SiH2I2 adsorbed on W(110), with half a layer of O in threefold hollows (2×1), coverage 0.88 per nm², intact by r²SCAN+rVV10 (remark: at best metastable, as a reacted form is lower in r2SCAN+rVV10) => deformation energy of the surface 0.09 eV, deformation energy of the adsorbate 0.02 eV, interaction energy of the deformed adsorbate and surface -0.92 eV, nonlocal dispersion term of the adsorption energy -0.57 eV, zero-point energy change on adsorption 0.01 eV, highest harmonic wavenumber of the adsorbate 2286 cm-1
CH4 adsorbed on amorphous SiO2 with 4.1 F per nm², molecular adsorption, coverage 0.69 nm⁻² by r²SCAN+rVV10 (remark: one small patch, and a learned potential made the glass; the surface is metastable, as it has a lower form) => deformation energy of the surface 0.00 eV, deformation energy of the adsorbate 0.00 eV, interaction energy of the deformed adsorbate and surface -0.20 eV, nonlocal dispersion term of the adsorption energy -0.15 eV, zero-point energy change on adsorption 0.03 eV, highest harmonic wavenumber of the adsorbate 3161 cm-1